When VCo$_{3}$ in P6$_{3}$/mmc, #194 is calculated with r2SCAN, the ΔH$_{f}$ is 0.0 eV/atom.

When NiO$_{2}$ in Pnnm, #58 (no spin) is calculated with r2SCAN+rVV10, the ΔH$_{f}$ is -0.9 eV/atom.

We ran r2SCAN on Ce3AlCl3 in Pm-3m, No. 221 and found that its ΔH$_{f}$ is -1.7 eV/atom.

We ran HSE06 on fcc Sr (no spin) and found that its ΔH$_{f}$ is 0.0 eV/atom.